Computed values

r2SCAN+rVV10 run on Mg2Sc2Te5 in #160 finished: computed electronic band gap = 0.73 eV
HSE06 run on C5HB2N2 in #166 finished: computed electronic band gap = 2.80 eV